Simulation summary

## 4H-SiC, Au atom occupying a Si lattice site (Au_Si), 4H polytype, charge +1, spin 1, on the hexagonal site of Si, about Cs symmetry, nucleus: Si with 4 C at 1.86 to 1.88 Å, 1.86 Å from the atom with the most spin, mean of 2 alike
r²SCAN on HSE06 geometries results
remark: the ground state is unsure
local spin population from Voronoi analysis: 0.008 electrons

## monoclinic HfO2, Sn atom occupying a Hf lattice site paired with a Si atom occupying a Hf lattice site (Sn_Hf–Si_Hf), charge +1, spin 1/2, about C1 symmetry, nucleus: Hf with 7 O at 2.02 to 2.28 Å, 2.15 Å from the atom with the most spin
HSE06 results
local spin population from Voronoi analysis: -0.004 electrons
d-projected spin magnetization within the atom's PAW sphere: -0.005 electrons